With r2SCAN, we obtain for F(O) in cubic scandium oxide (remark: this charge state isn't settled) a nearest-neighbor F-Sc distance (charge state 0) of 2.18 Å, a magnitude of the F displacement from its lattice site for defect charge 0 of 0.05 Å, a nearest-neighbor F-Sc distance (charge state -1) of 2.10 Å and a magnitude of the F displacement from its lattice site for defect charge -1 of 0.27 Å.